Simulation summary

| Formula | Space group | Case | Functional | Result |
|---|---|---|---|---|
| tetragonal NiAgAl$_{2}$ | P4/mmm, tetragonal | (110) surface plane, slab thickness = 12.3 Å | TM | D(E) averaged from about 0.2 eV below to about 0.2 eV above E$_{F}$ 0.279 states/eV per atom |
| LaSc2Ni | P4/mmm | (110) surface, 9.2 Å film | r2SCAN meta-GGA | D(E) averaged from about 0.2 eV below to about 0.2 eV above E$_{F}$ 1.003 states/eV per atom |
| trigonal Sn$_{2}$Ge$_{3}$C | P3m1, trigonal | - | optB88-vdW | D(E) averaged from about 0.2 eV below to about 0.2 eV above E$_{F}$ 0.112 states/eV per atom |
| orthorhombic Pt$_{4}$Pd$_{5}$Zn | Pmmm, orthorhombic | - | DFT (PBEsol) | D(E) averaged from about 0.2 eV below to about 0.2 eV above E$_{F}$ 1.435 states/eV per atom; shear modulus (VRH average) 60.82 GPa; E$_{VRH}$ 167.7 GPa; ν$_{H}$ 0.378; polycrystalline P-wave velocity 4.449 km/s; transverse elastic wave velocity in the polycrystal 1.969 km/s |